Calculated properties

amorphous InGaZnO4 (cooled at 3 K/ps), O atom (bonded to 3 In and 1 Ga; 3.47 Å from the defect) at interstitial H (charge -1; as H on metal; nearest metals In at 1.8 Å, Ga at 1.9 Å, Ga at 2.5 Å, Ga at 2.8 Å and In at 3.8 Å) by r2SCAN (remark: not checked against measurements; a learned potential made the glass; usually not the lowest form at this charge; includes a lasting rearrangement of the glass; without the cell's charged background, about 0.2 eV higher per unit of positive charge; with the core hole its sign may differ) → initial-state O 1s binding-energy shift (relative to its element's mean in the defect-free film) 0.87 eV, initial-state O 1s binding-energy shift (relative to the same atom without the defect) 0.02 eV